Calculated properties

formula  space group  system  method  remark  result  experiment
Zr2N  P42/mnm  (100) surface, 10.7 Å film  GGA-PBE  doubtful: it includes the strain energy of another functional's geometry  surface energy 2.41 J/m2  -
Ta₂Mo₃ intermetallic  Fmmm  -  GGA-PBE  -  formation energy -0.06 eV/atom  -
SnSeS  Imma  (110) surface, 5.4 Å film  GGA-PBE  -  ionization potential 5.71 eV  -
tetragonal SnO  -  atomically thin sheet, 2-layer stack  PBE+D3  -  ionization potential 4.50 eV  SnO (P4/nmm): ionisation energy = 4.65 eV (film, p-type, measured in air, photoelectron spectroscopy in air)
ZrSn3S8  P2/m  -  PET-OMat-S+D3(BJ) (machine-learned potential)  -  volume 22.5 Å³/atom  -
GaP (gallium phosphide)  -  -  DFT-LDA  -  calculated band gap 1.46 eV  band gap = 2.24 eV (300 K)
MoN (molybdenum nitride)  P6₃/mmc  V_Mo[0] (site 2 of 2), 32-atom host supercell, Mo-rich regime  r²SCAN  -  formation energy 0.04 eV  -
AlBN₂  P-4m2  Al_B[0], 32-atom host supercell, chemical potentials taken from the elemental phases  MACE-MPA-0 (machine-learned potential)  -  formation energy -0.85 eV  -